Calculated properties

Mg₃Au₄Al (space group P4/mmm) | mBEEF | formation energy from the elements -0.70 eV per atom
Ba₂La₂AsP (space group Imma) | HSE06 | formation energy from the elements -0.95 eV per atom
SnGe3S8 (space group C2/m) | LDA (remark: doubtful: it includes the strain energy of another functional's geometry) | formation energy from the elements -0.39 eV per atom
Ca₃ZnAl₃Ge₂ (space group P-62m) | r2SCAN | formation energy from the elements -0.51 eV per atom
Sn₂Ge₃Si₃ (space group Amm2) | r2SCAN | formation energy from the elements 0.10 eV per atom
MnFeF₆ (space group R-3) | r2SCAN (remark: not the ground state) | formation energy from the elements -2.67 eV per atom
HfCu2 (space group P6/mmm) | HSE06 | formation energy from the elements -0.07 eV per atom
Zr₄GaC₂S (space group P-6m2) | LDA | formation energy from the elements -1.24 eV per atom
BaGaAlTe₄ (space group P4/nbm) | r2SCAN+D3(BJ)-ATM | formation energy from the elements -1.00 eV per atom
Ca₃HfZr₂Sb₆ (space group Cm) | PBEsol | formation energy from the elements -0.76 eV per atom
ideal β-cristobalite gallium phosphate | r2SCAN | formation energy from the elements -2.23 eV per atom; vs measured: GaPO4 (trigonal, P3121): formation enthalpy = -1413 kJ/mol
Ta₂V₂CN₃ (space group Pmm2) | HSE06 (remark: doubtful: it includes the strain energy of another functional's geometry) | formation energy from the elements -0.82 eV per atom
KCuAgBiCl₆ (space group R3) | r2SCAN | formation energy from the elements -1.16 eV per atom
MgTaIr₂ (space group I4/mmm) | HSE06 (remark: doubtful: it includes the strain energy of another functional's geometry) | formation energy from the elements -0.76 eV per atom
Na2CdCl4 (space group Cmmm) | WC | formation energy from the elements -1.56 eV per atom
Pd₃CuAg₂O₆ (space group P2/m) | SevenNet-0 (machine-learned potential) | formation energy from the elements -0.39 eV per atom
MgCd₆Se₅Te₂ (space group R3m) | r2SCAN | formation energy from the elements -0.77 eV per atom
Ge3Si (space group P-4m2) | optB88-vdW | formation energy from the elements 0.02 eV per atom
LaY₃O₄F₄ (space group I4mm) | WC (remark: doubtful: it includes the strain energy of another functional's geometry) | formation energy from the elements -3.90 eV per atom
NiCuAl (space group Imma) | MACE-MPA-0 (machine-learned potential) | formation energy from the elements -0.09 eV per atom
InAlSb₂ (space group Pmmn) | PBEsol | formation energy from the elements 0.01 eV per atom
Mg₂CdI₆ (space group C2/m) | r2SCAN+D3(BJ) | formation energy from the elements -1.30 eV per atom
Ti2CdC (space group P63/mmc) | HSE06 | formation energy from the elements -0.66 eV per atom
BeCd₂S₂Se (space group I-4m2) | r2SCAN | formation energy from the elements -0.81 eV per atom